Crystal  System  Method  Remark  Shift of the vacuum level from the unmodified surface, relative to the potential deep in the slab [eV]
initially bare monoclinic WO3 (001) surface at a HCl coverage of 0.9 nm⁻²  simulation cell with a 1.08 nm² cross-section parallel to the surface  RPBE//r2SCAN+rVV10  -  0.19
surface-hydroxylated m-ZrO2(001) having 7.5 bridging hydroxyls (OH) per nm² and then taking up 1.9 HF/nm²  simulation cell with a 1.07 nm² cross-section parallel to the surface  rev-vdW-DF2//r2SCAN+rVV10  -  -0.12
Ge(100)-(2×1):Cl (one Cl per dimer atom) with 6.3 O per nm² adsorbed  simulation cell with a 1.28 nm² cross-section parallel to the surface  HSE06//r2SCAN+rVV10  a rebuilt layer, which a real surface needn't reach; r2SCAN+rVV10 missed its lab check on level shifts  -0.01
H-terminated 2×1 diamond(100) surface (one H per dimer atom) carrying 2.0 adsorbed HF per nm²  simulation cell with a 1.01 nm² cross-section parallel to the surface  HSE06//r2SCAN+rVV10  a rebuilt layer, which a real surface needn't reach; r2SCAN+rVV10 missed its lab check on level shifts  0.77
clean SrO-terminated tetragonal SrTiO3(001) surface after substitution of 0.8 O nm⁻² by 2 F each  simulation cell with a 1.21 nm² cross-section parallel to the surface  HSE06//r2SCAN+rVV10  -  0.66
AlN(0001) surface with 3/4 ML NH2 and 1/4 ML NH3 atop Al, after substitution of Br for 9.0 NH2 per nm²  simulation cell with a 1.00 nm² cross-section parallel to the surface  RPBE//r2SCAN+rVV10  a rebuilt layer, which a real surface needn't reach; the polar slab has an unscreened field  3.06
HF-adsorbed β-Si3N4(0001) (rearranged, initially clean, 0.7 molecules/nm²)  simulation cell with a 1.50 nm² cross-section parallel to the surface  RPBE//r2SCAN+rVV10  -  -0.19
amorphous Al2O3 with OH (rearranged, 0.9 HCl adsorbed per nm²)  simulation cell with a 1.11 nm² cross-section parallel to the surface  RPBE//r2SCAN+rVV10  a rebuilt layer, which a real surface needn't reach; one patch of a glass that a learned potential made  0.18
initially bare GaAs(110), after adsorbing 4.4 O per nm²  1.35 nm² cell  rev-vdW-DF2//r2SCAN+rVV10  a rebuilt layer, which a real surface needn't reach; r2SCAN+rVV10 missed its lab check on level shifts  0.06
initially bare GaN(10-10), after replacing 2.0 N per nm² by 3 Br each  0.99 nm² cell  rev-vdW-DF2//r2SCAN+rVV10  -  1.07
clean hexagonal La2O3(0001) surface after substitution of 0.8 O nm⁻² by 2 Cl each  simulation cell with a 1.20 nm² cross-section parallel to the surface  RPBE//r2SCAN+rVV10  -  0.67
clean rutile SnO2(110) surface after O → 2 Br exchange at 0.8 O sites per nm²  simulation cell with a 1.29 nm² cross-section parallel to the surface  RPBE//r2SCAN+rVV10  sensitive to the slab's thickness  0.09